First-principles data

We ran PBE on TaNbC (P-3m1) (remark: doubtful) and found that its stiffness matrix element C44 is 91.71 GPa, its Hill-averaged Poisson ratio is 0.317, its longitudinal sound velocity v_l (polycrystalline) is 5.763 km/s, its isotropic aggregate V_S is 2.986 km/s and its Debye temperature from elastic constants is 412.1 K. We ran MACE-MPA-0+D3(BJ) (machine-learned potential) on YInN2 (P-4m2) and found that its stiffness matrix element C44 is 30.87 GPa.